Computed values

r2SCAN+rVV10 predicts that Fm-3m ErSb(100) on P63mc CdS(10-10) (remark: this method failed a lab check: work of separation) has a work of interfacial separation of 0.803 J/m^2.